Computed values

Q: What does r2SCAN+rVV10 give for the rubidium vanadium chloride RbVCl<sub>6</sub> (space group C2/c)?
A: The density is 2.93 g/cm^3, the ΔE vs. competing phases is 13 meV per atom and the energy of cohesion is 3.28 eV per atom.

Task: estimate the Boltzmann equation in r2SCAN+rVV10 result for the magnesium antimonide MgSb<sub>2</sub> (space group I4<sub>1</sub>22) (temperature: 300).
Answer: lattice thermal conductivity (κ<sub>xx</sub> + κ<sub>yy</sub> + κ<sub>zz</sub>)/3 at 300 K (r2SCAN, BTE) 3.44 W/(m K), lowest principal lattice thermal conductivity at 300 K from the phonon Boltzmann equation with r2SCAN force constants 3.05 W/(m K), ratio of maximum to minimum directional lattice thermal conductivity at 300 K from the Boltzmann transport equation with the r2SCAN functional 1.38, r2SCAN BTE mode-averaged phonon linewidth normalized by frequency at 300 K 1.11 % and ratio of coherence conductivity κ<sub>c</sub> to total lattice thermal conductivity κ<sub>L</sub> at 300 K (BTE with the r2SCAN functional) 1.46 %

Task: estimate the PBEsol result for Sc6RuSe2 (space group P-62m).
Answer: shear modulus μ 42 GPa and modulus of elasticity in tension 107 GPa

Task: estimate the r2SCAN, quasi-harmonic to first order result for CoZn<sub>3</sub> intermetallic (space group P6<sub>3</sub>/mmc).
Answer: r²SCAN orientation-averaged coefficient of linear thermal expansion at 300 K 17.8 ppm/°C, r²SCAN mean coefficient of linear thermal expansion (CLTE) between 300 and 1000 K 18.2 ppm/°C, r2SCAN Grüneisen parameter γ at 300 K 1.94 and isochoric temperature derivative of pressure at 300 K from r2SCAN 6.04 MPa/K

Q: What does r2SCAN give for the (11-1) surface plane of Ca<sub>7</sub>LaPt<sub>2</sub> intermetallic (space group C2/m)?
A: The work function Φ is 2.67 eV.

Task: estimate the HSE06 result for NaSrHgBi intermetallic (space group F-43m).
Answer: calculated band gap 0.61 eV

Q: What does r2SCAN+rVV10 give for the (010) surface of LiLa3Y3Al3Se14 (space group P1) (remark: perhaps lowered by a distortion)?
A: The E<sub>surf</sub> is 0.63 J/m^2.

Task: estimate the a learned potential, on a structure that the potential relaxed and DFT didn't result for the manganese cobalt germanide MnCoGe<sub>2</sub> (space group Pnma).
Answer: V<sub>MLIP</sub> (MLIP-relaxed geometry, not DFT-relaxed) 14.49 A^3/atom, formation energy from a machine-learning potential on its own relaxed structure without DFT relaxation -0.037 eV per atom and ML-potential decomposition energy (negative if stable, structure relaxed by the potential and not by DFT) 168 meV per atom